DFT-PBE predicts that a Hf2RuNi(110) slab (Fm-3m) (9.1 Å thick film) has a calculated energy band gap of 0.00 eV.